{"formula": "GaVO4 (gallium vanadate)", "sg": "No. 12", "xc": "DFT (r2SCAN)", "bulk modulus [GPa]": 153}
{"formula": "BaLaLiMoO6", "sg": "No. 146", "case": "(10-11)-oriented surface", "xc": "DFT (r2SCAN)", "E_surf [J/m2]": 0.7}
{"formula": "BaLiMgMoO12P2Tl", "sg": "No. 147", "xc": "hybrid DFT (HSE06)", "computed min. direct gap [eV]": 4.33, "bandgap calculated with spin–orbit coupling (SOC) [eV]": 4.28}
{"formula": "TiBe2", "sg": "P6/mmm", "xc": "DFT (r2SCAN)", "ρ_calc [g/cm3]": 3.21, "cohesive energy per atom [eV/atom]": 4.26, "total DOS at the Fermi energy [per eV per atom]": 0.586, "observed": "TiBe2 (Fd-3m): density = 3.23 g/cm³"}
{"formula": "P3RbSnTh", "sg": "No. 63", "case": "elements: metals", "xc": "r²SCAN+rVV10", "formation energy of the most stable exchange antisite pair [eV]": 2.85}
{"formula": "bismuthinite (bismuth(III) sulfide)", "sg": "No. 62", "xc": "DFT (r2SCAN)", "bulk modulus [GPa]": 28, "observed": "bulk modulus = 36.6 GPa"}
{"formula": "Be8O37Se9Zn", "sg": "No. 1", "case": "(100)-oriented surface", "xc": "DFT (r2SCAN)", "remark": "may be polar", "E_surf [J/m2]": 0.7}
{"formula": "Sc2ZrWReOs3", "sg": "Pmm2", "case": "(112) surface", "xc": "DFT (r2SCAN)", "E_surf [J/m2]": 2.7}
{"formula": "As2BFe4", "sg": "No. 140", "xc": "DFT (r2SCAN)", "area-weighted mean surface energy from the Wulff construction [J/m2]": 0.65, "relative area of the most exposed facet family in the Wulff construction [%]": 81, "flatness of the equilibrium crystal habit": 1, "crystal elongation from the Wulff construction": 2.32, "particle sphericity from the Wulff construction": 0.77, "formation energy of a 5 nm nanoparticle [eV/atom]": -0.016}
{"formula": "Mo5O12", "sg": "No. 198", "xc": "hybrid DFT (HSE06)", "computed min. direct gap [eV]": 1.97, "ρ_calc [g/cm3]": 3.50}
{"formula": "Cu3Ir8Li4Sb4Sc3Sn6Zr7", "sg": "No. 8", "case": "(100)-oriented surface", "xc": "DFT (r2SCAN)", "remark": "may be polar", "E_surf [J/m2]": 1.5}
{"formula": "BiPO4 (bismuth(III) phosphate)", "sg": "No. 88", "xc": "DFT (r2SCAN)", "enthalpy of formation [eV/atom]": -2.0, "observed": "BiPO4 (monoclinic, P21/c): formation enthalpy = -1173 kJ/mol"}